First-principles data

[RPBE on rescaled r²SCAN geometries] WC (tungsten carbide) (space group P6̄m2), free-standing 1.09 nm diameter [2-1-10] nanowire, 26 atoms per repeat, as W13C13, in a competing spin state with moments of up to 0.11 μB that sum to 0.09 μB (remark: functionals differ widely on its moments; its moments gain little, and may vanish with more k-points): E − E_ref per 26-atom cell (ref. = spin state with local moments up to 0.09 μB and a summed moment of 0.29 μB) = 0.004 eV